DFT results

- CCN on Ru(10-15): RPBE//rev-vdW-DF2 (remark: the same calculation in rev-vdW-DF2 missed its lab check) formation energy (against CH4(g), NH3(g) and H2(g)) 3.58 eV
- CH₃C(CH)N on Mo(111): r2SCAN+rVV10//rev-vdW-DF2 (remark: the same calculation in rev-vdW-DF2 missed its lab check) formation energy (against CH4(g), NH3(g) and H2(g)) 1.47 eV